First-principles data

r2SCAN predicts that Ga₃CuLu₂ [#156] has a theoretical band gap of 0.00 eV.
HSE06 predicts that FeSbO4 [P2/c] has a volume of 10.8 Å³/atom.
the study of adsorption in HSE06+D4 (starting from r²SCAN's structures) predicts that the (110) surface of AgAlGeS4 [I-4] (slab: large) has an adsorption energy of CO by HSE06+D4 of -0.25 eV.
r2SCAN gives Ta₄HfC₅ [#87] an energy of formation of -0.78 eV/atom.
a search for hops corrected in HSE06 (with a learned potential, which alone relaxed some or all structures) gives MnF₂ [#61] (ion: F, by: vacancy, directions: 1) a migration barrier for F by vacancies along the easiest path, by HSE06 of 0.09 eV.
r2SCAN predicts that a neutral vacancy on the Ni sublattice in Pd₅Ni₂ [#139] (in the nickel-rich limit) has a defect formation energy of 1.20 eV.
r2SCAN predicts that Sc₃C₂ (20-1) [#12] has a surface energy of 1.20 J/m2.
r2SCAN gives Y₂Ca₆O₉ [#164] a density of 3.95 g/cm³, an energy above competing phases of 44 meV/atom and a cohesive energy of 6.09 eV/atom.
r²SCAN+U+rVV10 predicts that Ti₃Co₉Si₁₆B₂O₅₀ [#2] has an exfoliation energy of 16.3 meV/Å².
r2SCAN predicts that RuBiO₄ [#14] has a density of 8.21 g/cm³, an energy above competing phases of -19 meV/atom and a cohesive energy of 4.52 eV/atom.
r²SCAN+U gives a neutral Mo vacancy in Eu2Mo3O12 [C2/c] a change of the net moment by a vacancy of -2 μB.
G₀W₀@r²SCAN (with r²SCAN's spin-orbit coupling added) predicts that WN₁₈ [#147] has a theoretical least direct gap by G0W0 with spin-orbit coupling of 3.50 eV and a theoretical excess of the least direct gap over the band gap by G0W0 with spin-orbit coupling of 0.02 eV.